the aqueous equilibrium [Co(C2H3N3)(H2O)5]²⁺ ⇌ [Co(C2H2N3)(H2O)5]⁺ + H⁺ (ligand, in any protonation state: 1,2,4-triazole) was studied in PBE0-D3(BJ)/SMD//B3LYP-D4 with no outer waters and a literature proton hydration energy (remark: the same calculation in ωB97M-V/SMD missed its lab check; the method's mean absolute error on like measurements is 4.1 log units), where its pKa at 25 °C equals 8.2.